r2SCAN+D3(BJ)-ATM gives a monoclinic K2Ti2O5(010) slab in C2/m (7.5 Å film) an ionization potential of 5.68 eV. HISS gives a neutral Se-site vacancy (site 2 of 3) in a sheet of Hf2Pt2S3Se5 (36-atom cell) (remark: doubtful) an ionization potential of 6.29 eV. r²SCAN predicts that the (001) surface of CsHg2GaTe4 in I222 (18.9 Å film) has an ionization potential of 5.47 eV. PBEsol+SOC gives the (11-20) surface of RbGdO2 in R-3m (5.3 Å film) an ionization potential of 2.85 eV. MS-PBEl predicts that an orthorhombic Mg3S2Se(100) slab in Immm (7.4 Å film) has an ionization potential of 5.26 eV. mBEEF gives a freestanding sheet of gamma-H4NBr (2 layers) an ionization potential of 7.71 eV. vdW-DF3-opt2 gives a monoclinic LaCuO3(100) slab in P21/c (12.8 Å film) an ionization potential of 4.66 eV. HSE06+D3(BJ) predicts that a freestanding sheet of orthorhombic CaSn2S5 in Pmmn (2 layers) has an ionization potential of 7.00 eV. PBEsol gives a Cr substitutional on Pt in a sheet of MnPt3O8 (1 in 9) an ionization potential of 6.98 eV. r²SCAN predicts that a freestanding sheet of ScTeI has an ionization potential of 5.53 eV. SCAN+rVV10 gives a tetragonal In2AlAs2Sb(100) slab in I-4m2 (6.5 Å film) an ionization potential of 4.81 eV. PBEsol+SOC gives an orthorhombic Hg2ZnS3(100) slab in Cmc21 (6.0 Å film) an ionization potential of 5.83 eV.